## As4S3Se3 (Cm), sheet, 2 layers
PBEsol+D3(BJ) results
remark: doubtful
electron affinity χ: 4.4 eV